DFT results

When a surface O atom (bonded to H and 3 La, and to Al of the adsorbate; 0.1 Å above the adsorbate-free surface's top heavy atom) beside the adsorbed product of the step O-H* + O-AlMeCl* → (O)2AlCl* + CH4 (earlier: AlMe2Cl monomer binds at O-H and loses Me as CH4) on hydroxylated (0001) surface of hexagonal La2O3 with 10.0 OH groups per nm² (coverage 0.83 per nm²) is calculated with HSE06 ΔSCF on r2SCAN+rVV10 geometries (remark: its lab check passed, but had no case like this; one of several forms of this termination; the surface is metastable, as it has a lower form; the product may have lower forms; a little less sure, as it converged slowly), the O 1s core ionization energy (relative to the vacuum level of the surface with no adsorbate, calibrated using one experimental peak) is 535.45 eV.